Computed values

| formula | space group | system | method | remark | result |
|---|---|---|---|---|---|
| kyawthuite (BiSbO4) | C2/c | - | r2SCAN+rVV10 | - | magnetic moment per atom 0.00 Bohr magnetons per atom |
| Tl2Pd5Se6 | P4_2/mnm, No. 136 | temperature: 300 | Boltzmann equation in PET-MAD, on a structure that the potential relaxed and DFT didn't | without scattering by electrons; metallic, and in good metals electrons carry most of the heat; the lattice part leaves out scattering by electrons, so may be too high | directionally averaged lattice contribution to the thermal conductivity at 300 K (MLFF + BTE) 1.06 W/m-K; BTE-calculated κ_latt in the direction of easiest heat flow at 300 K (ML interatomic potential) 1.06 W/m-K; lattice thermal conductivity along the least conductive direction at 300 K (BTE, machine-learned potential) 1.05 W/m-K; κL anisotropy (max/min) at 300 K from the phonon BTE with an ML potential 1.01; Tr(κL)/3 of the isotope-pure crystal at 300 K from the phonon Boltzmann equation with an ML interatomic potential 1.07 W/m-K; a-axis lattice thermal conductivity at 300 K (BTE, machine-learned potential) 1.06 W/m-K |